With r2SCAN meta-GGA, we obtain for TiSi2-type TiGe2 a magnetic moment of 0.00 μB/atom.
With r2SCAN meta-GGA, we obtain for HgSi2O4 (F-43m) a density-of-states mass of the electrons of 1.85 mₑ, an electron mass in the lightest direction of 0.73 mₑ, an electron mass in the heaviest direction of 0.73 mₑ, an electrons' distance to the next band at their edge of 2.08 eV, a density-of-states mass of the holes of 11.41 mₑ and a hole mass in the lightest direction of 2.41 mₑ.
With HSE06 hybrid DFT, we obtain for Ba2ZnMoO6 (P-3m1) a volume of 14.9 Å³/atom.
With r²SCAN, for the best-conducting or the mean polarisation, we obtain for antiperovskite Ti3AlC an energy of the lowest plasmon for the best-conducting or the mean polarisation of 17.05 eV.
Calculations on (HF)(NF3) (P21) with rev-vdW-DF2 yield a formation energy of -0.88 eV/atom.
With r²SCAN+rVV10, we obtain for AgSrO2 (P4/mmm) a calculated band gap of 0.00 eV.
With r2SCAN meta-GGA, we obtain for YCuO3 (P63/mmc) a transmittance of daylight through a film 200 nm thick of 0.0 %.
Calculations on cubic perovskite KMgF3 with r2SCAN meta-GGA yield a calculated least direct gap of 8.61 eV.